Simulation summary

Task: estimate the r2SCAN result for melt-quenched amorphous Sb-Se-Ge-Te (25 at.% Se, 24 at.% Ge and 23 at.% Te, balance Sb) (remark: a learned potential made the glass).
Answer: static dielectric constant ε_0 30.912

Q: What does r2SCAN give for a-Ca₇Mg₃ (remark: a learned potential made the glass; this method failed its lab check)?
A: The thermal conductivity at 100 K is 4.33 W m-1 K-1, the thermal conductivity at 150 K is 6.37 W m-1 K-1, the thermal conductivity at 200 K is 8.39 W m-1 K-1, the thermal conductivity at 250 K is 10.4 W m-1 K-1, the thermal conductivity at 400 K is 16.2 W m-1 K-1 and the thermal conductivity at 500 K is 19.8 W m-1 K-1.